Computed values

| Compound | Symmetry | System | Theory | Result |
|---|---|---|---|---|
| ZnSeBr4 | I-4 | - | HSE | computed minimum direct energy gap 2.98 eV; computed band gap in the presence of spin-orbit coupling 2.89 eV |
| Co2Sb2O5 | Pmn21 | - | r²SCAN+U+rVV10 | V/N 14 Å³/atom |
| Na3CdBiO | Cmcm | - | r²SCAN+rVV10 | bulk elastic modulus 31 GPa |
| Zr3Nb2Ge3 | P63/mcm | - | r²SCAN | bulk elastic modulus 148 GPa |
| Ba2SrFeN3 | Pm | - | r²SCAN | largest atomic magnetic moment 1.61 μB; magnetization 0.00 T; ferromagnetic stabilization energy relative to the lowest competing magnetic order -45 meV per magnetic atom |
| K4HgP2 | R-3m | - | HSE | computed minimum direct energy gap 1.77 eV; computed band gap in the presence of spin-orbit coupling 1.70 eV |
| GaPO4 | C2221 | - | an optimally tuned hybrid (PBE-based) | tuned short-range Fock exchange fraction α 35.7 %; quadratic spread of the Wannier function used to tune the functional 1.61 Å² |
| Sr2Bi2NiMnGe2O12 | Cc | (110) surface | r²SCAN | specific surface energy 1.0 J/m² |